Calculated properties

We ran PET-OMat-S (machine-learned potential) on ordered In$_{0.75}$Ga$_{0.25}$ in No. 65 (remark: without LO-TO splitting) and found that its highest-frequency Γ mode without LO–TO splitting is 126 cm⁻¹.